tetragonal YRu₂Ge₂(100) (No. 139), 6.3-Å-thick slab / BEEF-vdW (remark: doubtful: it includes the strain energy of another functional's geometry) / surface energy per unit area: 1.86 J/m^2
trigonal Nb₆CN₂(10-10) (No. 162), 13.8-Å-thick slab / r2SCAN+SOC (remark: doubtful: it includes the strain energy of another functional's geometry) / surface energy per unit area: 2.80 J/m^2
tetragonal La₂Ni₂O₅(101) (No. 84), 8.3-Å-thick slab / MACE-MPA-0 (machine-learned potential) / surface energy per unit area: 0.81 J/m^2
orthorhombic TiMoAl₄(001) (No. 74), 12.1-Å-thick slab / r²SCAN / surface energy per unit area: 1.73 J/m^2
ThAu2Si2 (I4/mmm), (100) surface, 8.6 Å film / PET-OMat-S (machine-learned potential) / surface energy per unit area: 1.08 J/m^2
orthorhombic Ti₆CoCu₅(010) (No. 35), 12.9-Å-thick slab / PBEsol / surface energy per unit area: 1.88 J/m^2
wilkmanite (Ni3Se4) (C2/m), (001) surface, 5.3 Å film / r²SCAN / surface energy per unit area: 0.72 J/m^2
tetragonal Sr₂AlO₄(001) (No. 139), 12.4-Å-thick slab / SG4 (remark: doubtful: it includes the strain energy of another functional's geometry) / surface energy per unit area: 0.58 J/m^2
trigonal Nb₂C(11-20) (No. 164), 7.8-Å-thick slab / PBEsol / surface energy per unit area: 3.26 J/m^2
CdHg2Zn2Se5 (I-4m2), (100) surface, 4.2 Å film / HSE06 / surface energy per unit area: 0.19 J/m^2
orthorhombic RbAu₂PSe₄(010) (No. 23), 16.0-Å-thick slab / r²SCAN / surface energy per unit area: 0.11 J/m^2
monoclinic Au₃Ag₂Zn₂(001) (No. 12), 6.3-Å-thick slab / r2SCAN+D3(BJ)-ATM+SOC (remark: doubtful: it includes the strain energy of another functional's geometry) / surface energy per unit area: 1.46 J/m^2
orthorhombic W₆Mo(100) (No. 69), 7.9-Å-thick slab / PBEsol / surface energy per unit area: 4.15 J/m^2
monoclinic Sr₄Ca₃Au₂(010) (No. 12), 4.1-Å-thick slab / BEEF-vdW (remark: doubtful: it includes the strain energy of another functional's geometry) / surface energy per unit area: 0.44 J/m^2
cubic Ra₂TlTaO₆(110) (No. 225), 9.0-Å-thick slab / r²SCAN / surface energy per unit area: 1.15 J/m^2
orthorhombic Ti₃VC₃(001) (No. 63), 6.5-Å-thick slab / PET-MAD-S 1.6 (machine-learned potential) / surface energy per unit area: 1.95 J/m^2